Calculated properties

gaseous VF3, name: vanadium trifluoride
functional: CCSD(T)//ωB97X-D3(BJ)
remark: not checked against measurements; a large triples correction
ionisation energy (vertical): 10.49 eV
adiabatic ionization energy: 10.11 eV

gaseous RhOBr2, name: dibromooxorhodium
functional: B2GP-PLYP-D3(BJ)//ωB97X-D3(BJ)
remark: not checked against measurements
ionisation energy (vertical): 9.80 eV
adiabatic ionization energy: 9.77 eV
EA_v: 2.64 eV
electron affinity (adiabatic): 3.31 eV

gaseous GeH2(NH3), name: amminedihydridogermanium
functional: ωB97M-V//ωB97X-D3(BJ)
remark: not checked against measurements
ionisation energy (vertical): 7.91 eV
adiabatic ionization energy: 7.35 eV
electron affinity (adiabatic, anion in loosely held pieces): 0.36 eV
vertical detachment energy of the anion (weakly bound fragments): 1.24 eV

gaseous Mo(cod)(CO)3, name: tricarbonyl(1,5-cyclooctadiene)molybdenum
functional: B2GP-PLYP-D3(BJ)//ωB97X-D3(BJ)
remark: not checked against measurements
ionisation energy (vertical): 7.30 eV
adiabatic ionization energy: 7.10 eV
EA_v: 1.21 eV
electron affinity (adiabatic): 1.45 eV
anion VDE: 1.77 eV